Formula, Method, Calculated semilocal surface band gap [eV]
zinc blende GaAs, a search for surface states (r²SCAN), 0.96
Ruddlesden-Popper SnBa2O4, a search for surface states (r²SCAN), 3.11